{"compound": "La₆Rh₄Y", "space_group": "#1", "method": "r2SCAN meta-GGA", "zz component of the Y electric-field-gradient tensor in its principal axis system [×10²¹ V/m²]": -5.54, "electric field gradient asymmetry η at the yttrium nucleus": 0.64}
{"compound": "BaCrCuS₃", "space_group": "#11", "method": "r2SCAN meta-GGA", "electron effective mass along b [m0]": 0.83, "effective mass of electrons at an angle of 19° to the normal of the (100) plane [m0]": 2.9, "electron m* at 19° relative to the c axis [m0]": 3.8}
{"compound": "Se₃Sr", "space_group": "#4", "method": "r2SCAN+rVV10", "n(Se 4p) per atom summed over filled states": 4.5, "centre of gravity of the occupied Se 4p states with respect to the top of the valence band [eV]": -2.19}
{"compound": "CuGaLa₂Se₅", "space_group": "#36", "method": "r2SCAN+rVV10", "zz component of the Cu electric-field-gradient tensor in its principal axis system [×10²¹ V/m²]": 6.70, "electric field gradient asymmetry η at the copper nucleus": 0.12, "Cu quadrupolar coupling constant CQ (absolute value) [MHz]": 35.6, "Cu NQR frequency ν_NQR (highest line) [MHz]": 17.9, "zz component of the Ga electric-field-gradient tensor in its principal axis system [×10²¹ V/m²]": -2.64, "electric field gradient asymmetry η at the gallium nucleus": 0.93}
{"compound": "Ir₅MgZr₄", "space_group": "#123", "method": "r2SCAN meta-GGA", "Zr–Ir nearest-neighbor distance [Å]": 2.77, "Mg–Ir nearest-neighbor distance [Å]": 2.82}
{"compound": "BInTa₂", "space_group": "#194", "method": "r2SCAN meta-GGA", "reflectivity for light of wavelength 450 nm [%]": 44, "reflectivity for light of wavelength 550 nm [%]": 44, "reflectivity for light of wavelength 633 nm [%]": 47, "reflectivity for light of wavelength 650 nm [%]": 47}
{"compound": "rhombohedral La2NiMnO6", "space_group": "R-3", "method": "r2SCAN+U", "Curie temperature (Tc) [K]": 258, "mean-field ordering temperature [K]": 381, "Curie–Weiss temperature [K]": 355, "total magnon bandwidth W_mag [meV]": 179, "spin stiffness D [meV Å²]": 152, "exchange stiffness parameter [pJ/m]": 2.6, "lab value": "La2NiMnO6 (B-site ordered perovskite): Curie temperature 280 K; LaMn0.5Ni0.5O3 (alloy, orthorhombic, Pnma): Curie-Weiss temperature 300 K"}
{"compound": "CaCm₂H₈", "space_group": "#71", "method": "r2SCAN meta-GGA", "number of electrons in occupied 6d states per curium atom": 2.2, "ε_6d − E_VBM (Cm, occupied states) [eV]": -4.23, "number of electrons in occupied 5f states per curium atom": 7.1, "ε_5f − E_VBM (Cm, occupied states) [eV]": -3.52, "n(H 1s) per atom summed over filled states": 1.2, "centre of gravity of the occupied H 1s states with respect to the top of the valence band [eV]": -4.28}
{"compound": "AgBiGe₂O₆", "space_group": "#15", "method": "r2SCAN meta-GGA", "electron effective mass m* [m0]": 1.10}
{"compound": "kilchoanite (Ca₃O₇Si₂)", "method": "r2SCAN meta-GGA", "a-axis hole effective mass [m0]": 5.7, "hole effective mass along [010] [m0]": 13, "effective hole mass along the crystallographic c axis [m0]": 18}
{"compound": "MnPd9Ga2", "space_group": "P4/mmm", "method": "r2SCAN meta-GGA", "plasma frequency ωp [eV]": 3.19, "rms Fermi velocity ⟨v_F²⟩^(1/2) [×10⁵ m/s]": 2.79, "ρ·λ [×10⁻¹⁶ Ω m²]": 15.8, "lowest free-carrier plasma energy [eV]": 2.49, "maximum plasma energy ħω_p [eV]": 3.49, "ρλ product along the best axis [×10⁻¹⁶ Ω m²]": 13.8}
{"compound": "S₃Ti₂", "space_group": "#12", "method": "r2SCAN meta-GGA", "B0 [GPa]": 85}